With DFT-PBEsol, we obtain for hexagonal Zr₅Pb₃Sb in P6₃/mcm a volume of 22.4 Å³ per atom.